InP (F-43m) with a substitutional tin concentration of 1.2×10²¹ cm⁻³ (6.25% of the phosphorus sublattice), neutral dopants in a periodic supercell, lattice constants fixed at the undoped r2SCAN+rVV10 values, without SOC / HSE06 on r2SCAN geometries (remark: not checked against measurements; its carriers are neither clearly free nor bound; the valence band edge is ill-defined) / calculated in-gap impurity band centroid above the valence band edge 0.08 eV / calculated energy of the in-gap impurity band bottom with respect to the valence band edge -0.22 eV / calculated in-gap impurity band maximum above the valence band edge 0.46 eV / fractional occupation of the impurity band in the band gap 83 % / proportion of the impurity-induced gap states residing on tin 25 % / degree of localisation of the in-gap impurity band on the atoms neighbouring Sn 21 %
4H-SiC (space group P6₃mc) with 1.56% of the C atoms replaced by Pb (7.6×10²⁰ cm⁻³), r2SCAN cell dimensions of the dopant-free crystal, periodic neutral dopants, h site 4-fold coordinated by Si, local point group 3m, spin-orbit effects excluded / TASK on r2SCAN geometries (remark: not checked against measurements; another form is close in energy, and other methods may prefer it) / calculated in-gap impurity band centroid above the valence band edge 1.03 eV / calculated energy of the in-gap impurity band bottom with respect to the valence band edge 0.81 eV / calculated in-gap impurity band maximum above the valence band edge 1.36 eV / fractional occupation of the impurity band in the band gap 100 % / proportion of the impurity-induced gap states residing on lead 32 % / degree of localisation of the in-gap impurity band on the atoms neighbouring Pb 20 %
3C polytype of SiC (F-43m) in which magnesium substitutes for 1.56% of the carbon atoms (7.6×10²⁰ dopants per cm³), neutral dopant in a 3m configuration, repeated periodically, cell clamped at the dopant-free r2SCAN lattice, SO coupling ignored / LAK on r2SCAN geometries (remark: not checked against measurements; another form is close in energy, and other methods may prefer it) / calculated in-gap impurity band centroid above the valence band edge 1.44 eV / calculated energy of the in-gap impurity band bottom with respect to the valence band edge 1.20 eV / calculated in-gap impurity band maximum above the valence band edge 1.64 eV / fractional occupation of the impurity band in the band gap 100 % / proportion of the impurity-induced gap states residing on magnesium 4 % / degree of localisation of the in-gap impurity band on the atoms neighbouring Mg 41 %